Calculations on the gas-phase dissociative electron attachment e⁻ + PCl2(hmds) → PCl2 + hmds⁻ (hmds: bis(trimethylsilyl)amido) with PBE0-D3(BJ)//ωB97X-D3(BJ) (remark: not checked against measurements) yield a 0 K thermochemical limit for the reaction of 1.11 eV.